Compound; Space group; Case; Method; Density of states within about 0.2 eV of the Fermi level [states/eV per atom]; Mean Fermi velocity [10⁵ m/s]
B2 TaRu; Pm-3m; at 4.5 GPa; r²SCAN; 1.482; 3.561